Calculated properties

According to PET-OMat-S (machine-learned potential), cubic PdFe3 in #225 has an arithmetic mean of the Voigt and Reuss shear moduli of 44.96 GPa, a Young's modulus E in the Hill approximation of 123.7 GPa, a stiffness matrix element C11 of 188.1 GPa, a stiffness matrix element C12 of 154.4 GPa and a stiffness matrix element C44 of 84.62 GPa.

According to PET-MAD-S 1.6+D3(BJ) (machine-learned potential), monoclinic Sc2YAl2N5 in #12 has an arithmetic mean of the Voigt and Reuss shear moduli of 140.1 GPa and a Young's modulus E in the Hill approximation of 340.4 GPa.